Computed values

With DFT (PBEsol), we obtain for Sr2SnTiO6 (space group Fm-3m) (at 5 gigapascals) a unit-cell parameter a of 7.888 angstrom, a calculated density of 5.925 g/cm^3, an avg. NN distance r_NN of 2.107 angstrom, a minimum first-shell distance around Sr of 2.789 angstrom, a longest center-to-vertex distance in the Sr coordination polyhedron of 2.789 angstrom and a (V − V_0)/V_0 of -2.720 %.
Calculations on MoSSe (space group P-6m2) with PBE+D3(BJ) yield a unit-cell parameter a of 3.211 angstrom, a unit cell dimension c of 12.41 angstrom, a calculated density of 6.203 g/cm^3 and an avg. NN distance r_NN of 2.465 angstrom.